r²SCAN+rVV10 predicts that Ba2RhZn (P63/mmc) has an incompressibility of 20 GPa.

r2SCAN gives Ta2Tc (I4/mmm) an incompressibility of 250 GPa.

PBEsol predicts that N3Y2Zr2 (C2/m) has an incompressibility of 160 GPa.

PBEsol predicts that Heusler Pd2SnY has an incompressibility of 124 GPa.

r²SCAN+U gives Fe3HgO32P8Zn8 (P-1) an incompressibility of 115 GPa.

r2SCAN predicts that Ni3Pt4 (R3) has an incompressibility of 220 GPa.

r²SCAN+rVV10 gives AlN8Ti7 (Fm-3m) an incompressibility of 298 GPa.

r2SCAN predicts that AlGa2Ge5Ti4 (I-4m2) has an incompressibility of 118 GPa.

r²SCAN+rVV10 gives Ga3RuSm3 (Cmcm) an incompressibility of 81 GPa.

r2SCAN gives Ca2PN3 (Cmce) an incompressibility of 130 GPa.

r2SCAN gives AlCo3Si5 (C2/c) an incompressibility of 181 GPa.

r²SCAN+U predicts that O6SrV2 (Pnma) has an incompressibility of 84 GPa.

r2SCAN gives Mg3S2Se (P-3m1) an incompressibility of 75 GPa.

r2SCAN predicts that Ca5Zn6 (Cmmm) has an incompressibility of 36 GPa.

r²SCAN+U gives Mg2Mn(PO4)2 (P21/c) an incompressibility of 76 GPa.

r2SCAN predicts that Ag6O8SSn (I4_1/amd) has an incompressibility of 69 GPa.

r²SCAN+rVV10 predicts that Hf3Se2 (I4/mmm) has an incompressibility of 69 GPa.

r2SCAN gives CdW31 (Fm-3m) an incompressibility of 310 GPa.

r2SCAN predicts that La3Si4 (Immm) has an incompressibility of 78 GPa.

r2SCAN predicts that Ni4PtU (F-43m) has an incompressibility of 202 GPa.

In the lab, S2Ti (P-3m1) shows a bulk modulus of 45.9 GPa. r²SCAN+rVV10 predicts that 1T-S2Ti has an incompressibility of 42 GPa.

r2SCAN predicts that Hf2NiAl3 (P63/mmc) has an incompressibility of 134 GPa.

r2SCAN predicts that Ta3C2 (R-3m) (no spin) has an incompressibility of 292 GPa.

r2SCAN predicts that C8La8SbZn7 (Cm) has an incompressibility of 67 GPa.

r²SCAN+rVV10 gives X1-Gd2O5Si an incompressibility of 144 GPa.

PBEsol gives Ga11Nb18V (C2) an incompressibility of 181 GPa.

r2SCAN predicts that CaIn6Sc (P4/mmm) has an incompressibility of 52 GPa.

r²SCAN+U predicts that MnNiO6Tb2 (P2_1/c) has an incompressibility of 196 GPa.

r2SCAN predicts that La2Ru3Ga9 (Cmcm) has an incompressibility of 119 GPa.

r2SCAN gives B4O7Pb (Pmn2_1) an incompressibility of 159 GPa.

r2SCAN predicts that F6HfLi2 (P-31m) has an incompressibility of 67 GPa.

r²SCAN+U predicts that Ca2O6TiW (P2_1/c) has an incompressibility of 187 GPa.